Task: estimate the DFT (PBEsol) result for the Sc-Hf-Sn compound ScHfSn (P4/nmm, no. 129) (remark: without LO-TO splitting).
Answer: highest phonon wavenumber at q = 0 (without LO–TO splitting) 202 cm^-1

Task: estimate the r2SCAN meta-GGA result for Ag$_{2}$BaS$_{3}$SeSi (P1, no. 1) (remark: without LO-TO splitting).
Answer: highest phonon wavenumber at q = 0 (without LO–TO splitting) 510 cm^-1

Task: estimate the HSE06 hybrid DFT result for Sr3CaLi2 (P4/mmm) (remark: without LO-TO splitting).
Answer: highest phonon wavenumber at q = 0 (without LO–TO splitting) 223 cm^-1

Task: estimate the PET-OMAD-S (machine-learned potential) result for the Nb-Sn compound Nb$_{5}$Sn (Cmmm, no. 65) (remark: without LO-TO splitting).
Answer: highest phonon wavenumber at q = 0 (without LO–TO splitting) 235 cm^-1

Task: estimate the r2SCAN meta-GGA result for In4AlAs5 (Imm2) (remark: without LO-TO splitting).
Answer: highest phonon wavenumber at q = 0 (without LO–TO splitting) 341 cm^-1

Task: estimate the r2SCAN meta-GGA result for Ge$_{2}$O$_{7}$Y$_{2}$ (C2/m, no. 12) (remark: without LO-TO splitting).
Answer: highest phonon wavenumber at q = 0 (without LO–TO splitting) 964 cm^-1

Task: estimate the vdW-DF3-opt2 result for Na$_{2}$CsNbO$_{4}$ (sodium cesium niobium oxide) (I$\bar{4}$2m, no. 121) (remark: without LO-TO splitting).
Answer: highest phonon wavenumber at q = 0 (without LO–TO splitting) 788 cm^-1

Q: What does HISS give for the Ti-Co compound Ti$_{2}$Co (I4/mmm, no. 139) (at 2 GPa) (remark: without LO-TO splitting)?
A: The highest phonon wavenumber at q = 0 (without LO–TO splitting) is 352 cm^-1.

Task: estimate the r2SCAN+rVV10 result for As$_{2}$GeSTe$_{3}$ (R3m, no. 160) (remark: without LO-TO splitting).
Answer: highest phonon wavenumber at q = 0 (without LO–TO splitting) 234 cm^-1

Q: What does DFT (PBEsol) give for BaSrZn2SiSn (P3m1) (remark: without LO-TO splitting)?
A: The highest phonon wavenumber at q = 0 (without LO–TO splitting) is 244 cm^-1.

Task: estimate the r2SCAN meta-GGA result for InGa3PAs3 (P3m1) (remark: without LO-TO splitting).
Answer: highest phonon wavenumber at q = 0 (without LO–TO splitting) 337 cm^-1

Task: estimate the PET-MAD-S 1.6 (machine-learned potential) result for AlNbO4 (F-43m) (remark: without LO-TO splitting).
Answer: highest phonon wavenumber at q = 0 (without LO–TO splitting) 1025 cm^-1